Simulation summary

LaIrAg in Imma | HSE | calculated band gap: 0.00 eV
Lu2Mo2C3 in C2/m, (001) plane strained biaxially by +0.75% | WC | density of states within about 0.2 eV of the Fermi level: 0.318 states/eV per atom
RbZn2Br5 in C2 | SOGGA | electron effective mass: 0.34 m_e
C3H2F6O4S2 in P21, 1 GPa | sX-LDA | calculated band gap: 7.04 eV
GeSi7 in R-3m, +1.6% biaxial strain in the (0001) plane | r²SCAN | lattice constant a: 4.982 Å | lattice constant c: 24.68 Å | density: 2.528 g/cm³ | mean distance to the nearest neighbour: 2.470 Å | shortest distance from Si to its first shell of neighbours: 2.457 Å | longest distance from Si to its first shell of neighbours: 2.563 Å
C12H10Cl2HgN2O4 in P-1 | r2SCAN+D3(BJ) | electron effective mass: 5.43 m_e
Gd2Ni8PbGe in Immm | SOGGA (remark: doubtful: it includes the strain energy of another functional's geometry) | formation energy: -0.37 eV/atom
MnIr5 in Cmmm | GGA-PBEsol | formation energy: -0.10 eV/atom
CuBeSe2 in I-42d, +0.5% uniaxial strain along [110] | PBEsol+DMFT | largest lasting moment of a d shell in the paramagnet: 0.035 μB | largest instantaneous moment of a d shell: 0.452 μB | mass enhancement of the quasiparticles: 1.019
Ta5Cr2 in R-3m | GGA-PBEsol | volume: 15.8 Å³/atom
KLa2MnO5 in Immm, 120° spin spiral | GGA-PBEsol | calculated band gap: 0.00 eV
ordered Sn0.25Ge0.625Si0.125 in Pmm2 | MGGAC | calculated band gap: 0.64 eV